crystal & space group & functional & isotropic shear modulus μ (Hill approximation) [GPa] & Young's modulus (Voigt–Reuss–Hill average) [GPa] & C11 [GPa] & C12 [GPa] & C13 [GPa] & C33 [GPa] \\
\hline
Ga$_{4}$TeSe$_{2}$S & P3m1 & MACE-MPA-0+D3(BJ) (machine-learned potential) & 19.12 & 48.16 & 75.68 & 22.72 & 16.13 & 48.10 \\